DFT results

compound; space group; system; functional; max. atomic spin moment ms [μB]
H2NiO2; P-3m1; sheet, 2 layers; DFT-LDA; 1.554